Computed values

With DFT-r2SCAN, we obtain for Ca2ZnAl3 (space group Cm) an E_f of -0.34 eV per atom. With DFT-r2SCAN, we obtain for BaCo₂S₃ (space group Cmcm) an E_f of -1.09 eV per atom. With DFT-r2SCAN, we obtain for Ba₂MgPt₃Ge₄ (space group P4̄m2) an E_f of -0.74 eV per atom. Calculations on ZrGeTe₃ (space group Pnma) with r2SCAN+rVV10 yield an E_f of -0.62 eV per atom. With DFT-r2SCAN, we obtain for Pd₄Au₃Ga (space group I4/mmm) an E_f of -0.29 eV per atom. With DFT-r2SCAN, we obtain for Zr₃NiIrPdAl₃ (space group P6̄) an E_f of -0.85 eV per atom. With r2SCAN+rVV10, we obtain for Cd5PoS4 (space group I-4m2) an E_f of -0.66 eV per atom. Calculations on HfZnIn (space group P-6m2) with DFT-r2SCAN yield an E_f of -0.20 eV per atom.